dissociation of adsorbed CH$_2$CH(CH$_2$)O into adsorbed CH$_2$CH(CH)O and H on Rh(100)
functional: harmonic transition-state theory on rev-vdW-DF2
remark: this method missed its lab check on barriers
log10(k$_f$/s⁻¹) at 200 °C: 7.1
log10(k$_f$/s⁻¹) at 300 °C: 8.1
log10(k$_f$/s⁻¹) at 400 °C: 8.9
log10 of the reverse rate coefficient in s⁻¹ per surface site at 300 °C, for unit coverages of the reacting species: 7.9

the reaction IrCl(CO)3* → Ir(CO)3* + Cl* on Si-terminated IrSi(011) (axes b < a < c) precovered with 3.8 N(CH3)2 per nm², 1.57 nm² cell
functional: harmonic transition-state theory on optB88-vdW//rev-vdW-DF2
remark: the same calculation in rev-vdW-DF2 missed its lab check on clean surfaces' barriers; it may split as it lands; may be too fast, as any rise to the separated fragments isn't counted
log10(k$_f$/s⁻¹) at 200 °C: 11.4
log10(k$_f$/s⁻¹) at 300 °C: 11.5
log10(k$_f$/s⁻¹) at 400 °C: 11.6

Langmuir–Hinshelwood step CH$_3$OH* + I* → CH$_3$O* + HI* on the (110) surface of Mo precovered with 5.3 I per nm², supercell area of 1.12 nm²
functional: harmonic transition-state theory on RPBE//rev-vdW-DF2
remark: the layer rearranges into a higher form than its reference, and a lower one may exist
200 °C forward rate constant per site at unit coverages, log10(k/s⁻¹): -3.3
300 °C forward rate constant per site at unit coverages, log10(k/s⁻¹): -0.5
400 °C forward rate constant per site at unit coverages, log10(k/s⁻¹): 1.4
log10 of the reverse rate coefficient in s⁻¹ per surface site at 300 °C, for unit coverages of the reacting species: 6.1

the reaction ZrCl4* + AlI3* → AlClI3* + ZrCl3* on Al-terminated D023-ZrAl3(110)
functional: harmonic transition-state theory on r²SCAN+rVV10//rev-vdW-DF2
remark: the same calculation in rev-vdW-DF2 missed its lab check on barriers; a lower path, on which other bonds change too, may exist; a much lower path may exist; further bonds break past the saddle
200 °C forward rate constant per site at unit coverages, log10(k/s⁻¹): -12.5
300 °C forward rate constant per site at unit coverages, log10(k/s⁻¹): -8.0
400 °C forward rate constant per site at unit coverages, log10(k/s⁻¹): -4.8
log10 of the reverse rate coefficient in s⁻¹ per surface site at 300 °C, for unit coverages of the reacting species: 5.7

reaction Ru(chd)(CO)3* → Ru(CO)3* + chd* on Al-terminated RuAl(100) precovered with 1.2 chd per nm², 1.61 nm² cell, chd: 1,3-cyclohexadiene
functional: harmonic transition-state theory on RPBE//rev-vdW-DF2
remark: a lower path may have been missed; DFT didn't follow the whole path; may be too fast, as any rise to the separated fragments isn't counted; the reactant is unbound in this method, so this means little
log10(k$_f$/s⁻¹) at 200 °C: 6.8
log10(k$_f$/s⁻¹) at 300 °C: 8.0
log10(k$_f$/s⁻¹) at 400 °C: 8.8

elementary step Hf(NH$_3$)I$_3$* → Hf(NH$_3$)I$_2$* + I* at the Hf/N-terminated (100) surface of HfN
functional: harmonic transition-state theory on optB88-vdW//rev-vdW-DF2
remark: the same calculation in rev-vdW-DF2 missed its lab check on barriers
log10(k$_f$/s⁻¹) at 200 °C: 10.6
log10(k$_f$/s⁻¹) at 300 °C: 10.9
log10(k$_f$/s⁻¹) at 400 °C: 11.2
log10 of the reverse rate coefficient in s⁻¹ per surface site at 300 °C, for unit coverages of the reacting species: 11.1

CHCN_ad → CH_ad + CN_ad on NiSi(010) (Ni/Si-term., b < a < c)
functional: harmonic transition-state theory on r²SCAN+rVV10//rev-vdW-DF2
remark: the same calculation in rev-vdW-DF2 missed its lab check on barriers
log10(k$_f$/s⁻¹) at 200 °C: 1.5
log10(k$_f$/s⁻¹) at 300 °C: 3.4
log10(k$_f$/s⁻¹) at 400 °C: 4.8
log10 of the reverse rate coefficient in s⁻¹ per surface site at 300 °C, for unit coverages of the reacting species: 1.1

the reaction WCl6* + Si* → WCl5* + SiCl* on Si-terminated tetragonal WSi2(112) precovered with 14.5 Si per nm², 1.24 nm² cell
functional: harmonic transition-state theory on optB88-vdW//rev-vdW-DF2
remark: the same calculation in rev-vdW-DF2 missed its lab check on clean surfaces' barriers; the layer rearranges into a lower form than its reference; an adsorbed state may be short-lived; the surface itself rearranges; the search may have missed a lower arrangement of the layer
200 °C forward rate constant per site at unit coverages, log10(k/s⁻¹): 1.6
300 °C forward rate constant per site at unit coverages, log10(k/s⁻¹): 3.6
400 °C forward rate constant per site at unit coverages, log10(k/s⁻¹): 5.0

the reaction Ru(acac)2(CO)2* + O* → Ru(CH3C(O)CHC(CH2)O)(acac)(CO)2* + OH* on Ru(10-15), acac: acetylacetonate
functional: harmonic transition-state theory on rev-vdW-DF2
remark: this method missed its lab check on barriers; a lower path, on which other bonds change too, may exist; the barrier may be far too high, as the path may not begin at the reactant's lowest pose
200 °C forward rate constant per site at unit coverages, log10(k/s⁻¹): -2.6
300 °C forward rate constant per site at unit coverages, log10(k/s⁻¹): 0.0
400 °C forward rate constant per site at unit coverages, log10(k/s⁻¹): 1.9

the reaction Cu(vtms)* → Cu* + vtms* on Al/Cu-terminated θ-CuAl2(101), vtms: vinyltrimethylsilane, SiC5H12
functional: harmonic transition-state theory on optB88-vdW//rev-vdW-DF2
remark: the same calculation in rev-vdW-DF2 missed its lab check on barriers; the saddle has no imaginary mode on a rigid slab
log10(k$_f$/s⁻¹) at 200 °C: 9.2
log10(k$_f$/s⁻¹) at 300 °C: 9.8
log10(k$_f$/s⁻¹) at 400 °C: 10.1
log10 of the reverse rate coefficient in s⁻¹ per surface site at 300 °C, for unit coverages of the reacting species: 8.4

RuF₅* dissociating into RuF₄* and F* on Ru/Si-terminated RuSi (CsCl type) (110) precovered with 3.1 N(CH₃)₂ per square nanometre, 0.97 nm² cell
functional: harmonic transition-state theory on rev-vdW-DF2
remark: this method missed its lab check on clean surfaces' barriers; an adsorbed state may be short-lived; the saddle has no imaginary mode on a rigid slab; may be too fast, as any rise to the separated fragments isn't counted
log10(k$_f$/s⁻¹) at 200 °C: 12.1
log10(k$_f$/s⁻¹) at 300 °C: 12.2
log10(k$_f$/s⁻¹) at 400 °C: 12.3

the reaction IrF6* → IrF5* + F* on Ir(211) precovered with 3.7 B per nm², 1.09 nm² cell
functional: harmonic transition-state theory on optB88-vdW//rev-vdW-DF2
remark: the same calculation in rev-vdW-DF2 missed its lab check on clean surfaces' barriers; may be too fast, as any rise to the separated fragments isn't counted; further bonds break past the saddle
log10(k$_f$/s⁻¹) at 200 °C: 12.6
log10(k$_f$/s⁻¹) at 300 °C: 12.7
log10(k$_f$/s⁻¹) at 400 °C: 12.8
log₁₀ of the surface reaction probability per collision from the gas phase at 300 °C: 0.0